## Br/Cu(111) at a coverage of 6.1 atoms/nm², recoil ejection of CuBr from the surface, CuBr kicked as a unit along the outward surface normal, shared ligands included, bound by 9 Cu-Cu and 2 Br-Cu bonds, Cu 2.03 Å below the topmost atom, 0.66 nm² supercell, T = 0 K, one 6.232 eV recoil trajectory
r2SCAN molecular dynamics results
kinetic energy of CuBr along the surface normal at t = 160.56 fs: 1.95 eV
kinetic energy of CuBr along the surface normal at t = 195.42 fs: 1.65 eV
kinetic energy of CuBr along the surface normal at t = 228.86 fs: 1.40 eV
kinetic energy of CuBr along the surface normal at t = 269.75 fs: 1.04 eV
kinetic energy of CuBr along the surface normal at t = 311.6 fs: 0.72 eV
kinetic energy of CuBr along the surface normal at t = 371.39 fs: 0.50 eV